First-principles data

hexagonal MnCrVS₃ in P6₃22 was studied in HSE, where its calculated least direct gap equals 0.72 eV.
rock-salt GeSe in Fm-3m was studied in r²SCAN+rVV10, where its shear modulus equals 51 GPa and its Young's modulus equals 122 GPa.
trigonal CaMg₂As₂ in P3̄m1 was studied in HSE, where its calculated least direct gap equals 2.39 eV and its density equals 3.39 g/cm³. As measured, it has a density of 3.4 g/cm³ (Al2CaSi2 type, X-ray density).
Within r²SCAN, Sr2In3N2 in Immm is found to have an energy of formation of -0.48 eV per atom.
Within r²SCAN, the (011) orthorhombic BiCr₂O₅ surface in P2₁2₁2₁ (remark: may be polar) is found to have a surface energy of 1.04 J/m².
the (0001) hexagonal TaFe₂ surface in P6₃/mmc was studied in r²SCAN, where its surface energy equals 2.89 J/m².
Within r²SCAN, the (0001) trigonal Na₂Ti₃N₄ surface in P3̄m1 is found to have a work function of 3.68 eV.
Within r²SCAN, tetragonal Rb₃PdO₂ in P4₁2₁2 is found to have an energy of formation of -0.99 eV per atom.
the (010) monoclinic MgAl₂SiN₄ surface in Pc was studied in r²SCAN, where its ionization potential equals 4.92 eV.
trigonal MnAl₃PS₄ in P3m1 was studied in HSE, where its calculated least direct gap equals 0.08 eV.
HfTiMoAu in P4/nmm was studied in r²SCAN, where its energy of formation equals -0.36 eV per atom.
Cs2HgPb in Cmcm was studied in r²SCAN, where its volume equals 48.0 Å³ per atom.